DFT results

According to LDA, polar orthorhombic ZrO2 (space group Pca2₁) ((001)-oriented film, ε = -1% (biaxial), monodomain, x1 along the long cell axis, x3 along P referenced to fluorite) (remark: not checked against measurements) has a stiffness tensor element c44 of 88 GPa, a stiffness tensor element c55 of 99 GPa and a stiffness tensor element c66 of 140 GPa.

According to r2SCAN, polar orthorhombic (Pca21) ZrO2 with Ca on 3.12% of the cation sites, compensating vacancies on 1.56% of the O sites and uncompensated vacancies on 1.56% of the O sites (stress-free, one quasi-random Zr31CaO62 cell, single domain, axis 1 the long one and 3 along the polarization as counted from fluorite) (remark: not checked against measurements) has a stiffness tensor element c44 of 79 GPa, a stiffness tensor element c55 of 74 GPa and a stiffness tensor element c66 of 106 GPa.

At the PBEsol level, cation-codoped polar orthorhombic ZrO2 containing Ga (3.12% of cation sites) and Nb (3.12% of cation sites) (fully relaxed (zero stress), one Zr30GaNbO64 SQS realization, single ferroelectric domain, Voigt axes 1 ∥ long lattice vector and 3 ∥ P counted from fluorite) (remark: not checked against measurements) shows a stiffness tensor element c44 of 77 GPa, a stiffness tensor element c55 of 79 GPa and a stiffness tensor element c66 of 113 GPa.

According to PBEsol, polar orthorhombic (Pca21) HfO2 with Ca on 3.12% of the cation sites and compensating vacancies on 1.56% of the O sites ((001) film at +2% biaxial strain, one quasi-random Hf31CaO63 cell, single domain, axis 1 the long one and 3 along the polarization as counted from fluorite) (remark: not checked against measurements) has a stiffness tensor element c44 of 81 GPa, a stiffness tensor element c55 of 65 GPa and a stiffness tensor element c66 of 100 GPa.

At the LDA level, yttrium-doped HfO2 in the polar Pca2_1 phase, Y on 6.25% of cation sites with compensating V_O on 1.56% of O sites ((111) film, 0% biaxial strain, Hf30Y2O63 SQS cell, single domain, axis 1 = long axis, axis 3 ∥ P (fluorite reference)) (remark: not checked against measurements) shows a stiffness tensor element c44 of 89 GPa, a stiffness tensor element c55 of 89 GPa and a stiffness tensor element c66 of 127 GPa.

At the PBEsol level, zinc-doped ZrO2 in the polar Pca2_1 phase, Zn on 3.12% of cation sites with compensating V_O on 1.56% of O sites ((001) film, -2% biaxial strain, Zr31ZnO63 SQS cell, single domain, axis 1 = long axis, axis 3 ∥ P (fluorite reference)) (remark: not checked against measurements) shows a stiffness tensor element c44 of 77 GPa, a stiffness tensor element c55 of 83 GPa and a stiffness tensor element c66 of 125 GPa.

At the r2SCAN level, calcium-doped HfO2 in the polar Pca2_1 phase, Ca on 6.25% of cation sites with compensating V_O on 3.12% of O sites ((111) film, -2% biaxial strain, Hf30Ca2O62 SQS cell, single domain, axis 1 = long axis, axis 3 ∥ P (fluorite reference)) (remark: not checked against measurements) shows a stiffness tensor element c44 of 91 GPa, a stiffness tensor element c55 of 82 GPa and a stiffness tensor element c66 of 117 GPa.

At the r2SCAN level, polar orthorhombic (Pca21) Hf0.5Zr0.5O2 with La on 12.5% of the cation sites and compensating vacancies on 3.12% of the O sites ((001) film at +2% biaxial strain, one quasi-random Hf14Zr14La4O62 cell, single domain, axis 1 the long one and 3 along the polarization as counted from fluorite) (remark: not checked against measurements; the polar phase is strongly distorted) shows a stiffness tensor element c44 of 65 GPa, a stiffness tensor element c55 of 35 GPa and a stiffness tensor element c66 of 54 GPa.

At the r2SCAN+rVV10 level, barium-doped ZrO2 in the polar Pca2_1 phase, Ba on 3.12% of cation sites with compensating V_O on 1.56% of O sites ((111) film, +2% biaxial strain, Zr31BaO63 SQS cell, single domain, axis 1 = long axis, axis 3 ∥ P (fluorite reference)) (remark: not checked against measurements) shows a stiffness tensor element c44 of 77 GPa, a stiffness tensor element c55 of 64 GPa and a stiffness tensor element c66 of 95 GPa.

At the LDA level, polar orthorhombic (Pca21) ZrO2 with Y on 12.5% of the cation sites and F on 6.25% of the anion sites (fully relaxed (zero stress), one Zr28Y4O60F4 SQS realization, single ferroelectric domain, Voigt axes 1 ∥ long lattice vector and 3 ∥ P counted from fluorite) (remark: not checked against measurements) shows a stiffness tensor element c44 of 80 GPa, a stiffness tensor element c55 of 84 GPa and a stiffness tensor element c66 of 115 GPa.

According to PBEsol, polar orthorhombic (Pca21) Hf0.5Zr0.5O2 with Gd on 12.5% of the cation sites and compensating vacancies on 3.12% of the O sites ((001) film at -2% biaxial strain, one quasi-random Hf14Zr14Gd4O62 cell, single domain, axis 1 the long one and 3 along the polarization as counted from fluorite) (remark: not checked against measurements) has a stiffness tensor element c44 of 70 GPa, a stiffness tensor element c55 of 70 GPa and a stiffness tensor element c66 of 103 GPa.

At the r2SCAN+rVV10 level, Ce-doped polar orthorhombic HfO2 (Pca2₁) with Ce on 25% of cation sites (fully relaxed (zero stress), one Hf24Ce8O64 SQS realization, single ferroelectric domain, Voigt axes 1 ∥ long lattice vector and 3 ∥ P counted from fluorite) (remark: not checked against measurements) shows a stiffness tensor element c44 of 81 GPa, a stiffness tensor element c55 of 75 GPa and a stiffness tensor element c66 of 105 GPa.

At the r2SCAN level, cation-codoped polar orthorhombic HfO2 containing Al (6.25% of cation sites) and Nb (6.25% of cation sites) ((001) film, -2% biaxial strain, Hf28Al2Nb2O64 SQS cell, single domain, axis 1 = long axis, axis 3 ∥ P (fluorite reference)) (remark: not checked against measurements) shows a stiffness tensor element c44 of 96 GPa, a stiffness tensor element c55 of 96 GPa and a stiffness tensor element c66 of 134 GPa.

According to LDA, La,Al-codoped polar orthorhombic (Pca2_1) ZrO2 with La on 3.12% and Al on 3.12% of the cation sites and compensating vacancies on 1.56% of the O sites (fully relaxed (zero stress), one Zr30LaAlO63 SQS realization, single ferroelectric domain, Voigt axes 1 ∥ long lattice vector and 3 ∥ P counted from fluorite) (remark: not checked against measurements) has a stiffness tensor element c44 of 83 GPa, a stiffness tensor element c55 of 85 GPa and a stiffness tensor element c66 of 117 GPa.

According to r2SCAN+rVV10, polar orthorhombic (Pca21) ZrO2 with Ba on 3.12% of the cation sites and compensating vacancies on 1.56% of the O sites (stress-free, one quasi-random Zr31BaO63 cell, single domain, axis 1 the long one and 3 along the polarization as counted from fluorite) (remark: not checked against measurements) has a stiffness tensor element c44 of 85 GPa, a stiffness tensor element c55 of 83 GPa and a stiffness tensor element c66 of 113 GPa.

At the PBEsol level, Ce-doped polar orthorhombic Hf0.5Zr0.5O2 (Pca2₁) with Ce on 12.5% of cation sites ((001) film, -2% biaxial strain, Hf14Zr14Ce4O64 SQS cell, single domain, axis 1 = long axis, axis 3 ∥ P (fluorite reference)) (remark: not checked against measurements) shows a stiffness tensor element c44 of 83 GPa, a stiffness tensor element c55 of 86 GPa and a stiffness tensor element c66 of 127 GPa.